DFT results

Task: estimate the Boltzmann equation in PET-MAD, on a structure that the potential relaxed and DFT didn't result for RbPaO₃ (Pm3̄m) (temperature: 300).
Answer: average lattice thermal conductivity at 300 K from the Boltzmann transport equation with a machine-learned potential 3.99 W m-1 K-1, lattice contribution to the thermal conductivity at 300 K, maximum over all directions (Boltzmann transport, machine-learnt potential) 3.99 W m-1 K-1, lowest principal lattice thermal conductivity (LTC) at 300 K from a phonon BTE calculation with a machine learning potential (MLP) 3.99 W m-1 K-1, lattice thermal conductivity anisotropy ratio κ_max/κ_min at 300 K (BTE, machine-learned potential) 1.00, average lattice thermal conductivity without isotope scattering at 300 K from the Boltzmann transport equation with a machine-learned interatomic potential 3.99 W m-1 K-1 and average phonon linewidth as a percentage of frequency at 300 K from a BTE calculation with a machine learning potential (MLP) 5.92 %

Task: estimate the the bands' velocities (r²SCAN, with PBEsol's spin-orbit correction) result for Hf₄C₃ (Cmmm) (spin-orbit: if heavy).
Answer: ħω_p (r²SCAN) 3.29 eV

Q: What does DFT-HSE06 give for CuGe2Si4As3 (Imm2)?
A: The atomic volume is 21 A^3/atom.

Task: estimate the DFT-r2SCAN result for Ba₂AuSn₁₆ (R3̄m).
Answer: magnetic moment 0.0 μ_B/atom

Task: estimate the DFT-r2SCAN result for a CaPdSi₃(110) slab (I4mm).
Answer: surface energy 0.9 J/m2

Task: estimate the AMSET, without screening, in r²SCAN with spin-orbit coupling result for Hg₂As₃P (P2₁) (temperature: 600, carriers: holes, doping: 19).
Answer: μh (AMSET, 600 K) 28 cm² V⁻¹ s⁻¹ and Seebeck coefficient calculated with AMSET at 600 K and a hole concentration of 10¹⁹ cm⁻³ 446 uV/K

Q: What does DFT-r2SCAN give for B20 RuGe (P213)?
A: The atomic volume is 14 A^3/atom.

Q: What does derived from first-order quasi-harmonic phonons in HSE06 (with r²SCAN's k-mesh correction) give for BaY₄Ge₃Si₂O₁₇ (P1̄)?
A: The mean linear CTE (300–1000 K) mismatch with 5 × 10⁻⁶/K (HSE06) is 0.1 ppm/K.